| Compound | Symmetry | System | Method | Remark | Result |
|---|---|---|---|---|---|
| triclinic AlGa4PAs4 | P1, triclinic | neutral vacant As site (site 3 of 4), 30-atom host supercell | HSE06 | doubtful: the step to a band edge, which was taken from another method's bands, may not hold here | computed gap between filled and empty levels 0.000 eV |
| zinc-blende BP | F-43m | neutral P vacancy, 32-atom cell | HSEsol | - | computed gap between filled and empty levels 0.000 eV; largest spin moment on one atom 0.093 μB |